Task: estimate the DFT-r2SCAN result for a Ga atom (bonded to 4 O; 3.58 Å from the defect) at an O vacancy (charge +2; the missing O was bonded to 3 Ga; nearest metals Ga at 1.6 Å, Ga at 2.0 Å, Ga at 2.1 Å, Ga at 3.6 Å and Ga at 3.6 Å) in Ga2O3 in the amorphous phase (remark: such values missed their lab check; a learned potential made the glass; includes a lasting rearrangement of the glass).
Answer: ⁷¹Ga quadrupole coupling constant (C_Q) 10.3 MHz and EFG asymmetry parameter η 0.35

Task: estimate the RPBE//rev-vdW-DF2 result for Si2H6/HfSi(210) (Si termination, lattice parameters b < c < a) (remark: the same calculation in rev-vdW-DF2 missed its lab check on binding energies; an adsorbate has partly split).
Answer: harmonic free energy of adsorption at 10 Pa and 200 °C 0.34 eV, harmonic free energy of adsorption at 10 Pa and 300 °C 0.62 eV and harmonic free energy of adsorption at 10 Pa and 400 °C 0.89 eV

Task: estimate the DFT-HSE06 result for the complex formed by a boron dopant on a silicon site and a vanadium dopant on a silicon site in 4H-carborundum (P63mc) (ground-state structure at each charge state q) (remark: not checked against measurements).
Answer: CTL (0/-1) referenced to the valence band edge, cell volume changed hydrostatically by -1.5% 1.570 eV, CTL (0/-1) referenced to the valence band edge, cell volume changed hydrostatically by +1.5% 1.479 eV, ε(0/-1) − E_VBM at -2% biaxial (001) strain 1.576 eV, ε(0/-1) − E_VBM at +2% biaxial (001) strain 1.304 eV, defect level E(0/-1) − Ev in the most stable orientation, uniaxially stressed along [100] to -1% strain 1.472 eV and defect level E(0/-1) − Ev in the most stable orientation, uniaxially stressed along [100] to +1% strain 1.459 eV

Task: estimate the RPBE on rescaled r2SCAN geometries result for a freestanding 3.01 nm (0001) film of titanium (P63/mmc) (13-atomic-layer film with current flowing along [1-100] at 300 K) (remark: not checked against measurements; functionals differ widely on its moments).
Answer: ballistic Landauer conductance per unit width at μ − EF = -0.2 eV 22.1 G₀/nm, ballistic Landauer conductance per unit width at μ − EF = -0.1 eV 21.5 G₀/nm, ballistic Landauer conductance per unit width at μ − EF = +0.1 eV 29.0 G₀/nm and ballistic Landauer conductance per unit width at μ − EF = +0.2 eV 38.3 G₀/nm

Q: What does DFT-PBEsol give for magnesium difluoride (P42/mnm) (rutile structure, uniaxial tensile stress along [100])?
A: The tensile stress (true) at 30% extension is 14.7 GPa.

Q: What does PBEsol ΔSCF on r2SCAN+rVV10 geometries give for a C atom (bonded to 3 F, and to Si of the surface) of intact adsorbed CF3 on clean (010) face of orthorhombic NiSi (Pnma, shortest axis b) (adsorbed at an areal density of 0.89/nm²) (remark: its lab check passed, but had no case like this; the thin slab distorts; the surface is metastable, as it has a lower form; at best metastable, as a reacted form is lower)?
A: The C 1s binding energy (referenced to the Fermi level, calibrated to one measured line) is 290.10 eV.

Q: What does r2SCAN+rVV10//rev-vdW-DF2 give for the reaction Al(CH3)2Cl* → Al(CH3)2* + Cl* on Al/Co-terminated CoAl(110) precovered with 3.3 PF3 per nm² (0.91 nm² cell) (remark: the same calculation in rev-vdW-DF2 missed its lab check on clean surfaces' barriers; the energy of spin polarization is rev-vdW-DF2's; the saddle is mainly another motion than the bond's breaking; the slab's lower magnetic state isn't used)?
A: The apparent activation barrier, referenced to the gas-phase reactant is -1.38 eV.

Task: estimate the DFT-r2SCAN result for an In atom (bonded to 5 O; 3.78 Å from the defect) at an O vacancy (charge +2; the missing O was bonded to 1 In and 3 Zn; nearest metals Zn at 1.8 Å, Zn at 2.0 Å, In at 2.7 Å, Zn at 2.7 Å and In at 3.3 Å) in amorphous In-Zn oxide (In:Zn = 2:1) (remark: such values missed their lab check, which had only other elements; a learned potential made the glass).
Answer: ¹¹⁵In nuclear quadrupole coupling constant (C_Q) -301 MHz and EFG asymmetry parameter η 0.38